{"formula": "interstitial O in a bcc W Σ27 (1 4̄ 1)/(1̄1 4̄ 5) asymmetric GB with 35.4° misorientation", "case": "ML-potential energy ranking 3 of 88 (1 = lowest energy), solute loading 0.78 atoms per nm²", "xc": "DFT (r2SCAN)", "d_min(O-W) [Å]": 2.08, "q_Bader(O solute) [e]": -1.29, "atomic volume of the O solute (Voronoi) [Å^3]": 11.6}